DFT results

7L MoS2 (AbA BcB CaC AbA BcB CaC AbA), sites lettered from the bottom, anions in capitals | LDA (remark: not checked against measurements) | VBM relative to the vacuum level above -5.534 eV | CBM vs. vacuum (top surface) -4.971 eV